Computed values

the second transition state in the aqueous cleavage of the Si-Si bond of SiH3-SiH3 (a cluster model of silicon) by OH⁻ (3 further explicit waters, etchant at 1 mol/L, associative path; at this point: Si-Si breaks) was studied in B3LYP-D4/C-PCM, where its Si–Si_LG distance (LG: leaving group) equals 2.697 angstrom and its magnitude of the imaginary vibrational frequency equals 110 cm-1.
Within r²SCAN, a P-on-Si substitution (P_Si) in alpha-Si₃N₄ (at the 6c position, 4 × N at ⟨d⟩ = 1.73 Å) (remark: this charge state isn't settled) is found to have a Q_Bader(P), q = -3 of 0.78 e and a Q_Bader(P), q = -5 of -0.57 e.
Within PBEsol on r²SCAN geometries, solute Mg atoms in tetragonal CuAl₂ (space group I4/mcm) (chemical potentials bounded by the elemental phases or spontaneous vacancy formation, competing compounds not considered) (remark: the same calculation in r2SCAN missed its lab check; this route is in doubt) is found to have an activation energy for Al-vacancy-mediated diffusion at equilibrium under Cu-rich conditions, referenced to the most stable site of 1.72 eV and an Al-rich equilibrium activation enthalpy of diffusion via V_Al, with its most stable site as the zero of energy of 1.98 eV.
polar orthorhombic (Pca21) HfO2 with Be on 6.25% of the cation sites and compensating vacancies on 3.12% of the O sites (stress-free, one quasi-random Hf30Be2O62 cell, uniform polarization reversal with the polar and spacer layers swapping roles) was studied in r²SCAN+rVV10 (remark: not checked against measurements), where its energy of the switched state relative to the initial state, with the dopant sites unchanged equals 7.0 meV per formula unit and its half the switched polarization along c equals 41.6 μC cm⁻².